Calculated properties

compound; system; method; remark; ¹⁷O quadrupolar coupling constant C_Q [MHz]
melt-quenched amorphous InGaZnO4 (quench rate 3 K/ps); "O atom (bonded to 1 In, 1 Ga and 1 Zn; 2.98 Å from the defect) at an O vacancy (charge 0; the missing O was bonded to 1 In, 1 Ga and 2 Zn; nearest metals Ga at 1.6 Å, Zn at 1.9 Å, Zn at 2.5 Å, In at 2.5 Å and Ga at 3.5 Å)"; HSE06 on r²SCAN geometries; "such values missed their lab check; a learned potential made the glass"; 5.20